| formula | case | method | theoretical smallest direct gap [eV] | hole mass (harmonic mean over directions) [m_e] | energy relative to the unstrained cell [meV/atom] | mean in-plane stress, positive in tension [GPa] |
|---|---|---|---|---|---|---|
| wurtzite-derived beryllium silicon nitride | -1.5% biaxial (010) strain at constant perpendicular cell length | HSE06 | 6.693 | 0.719 | 7.631 | -9.862 |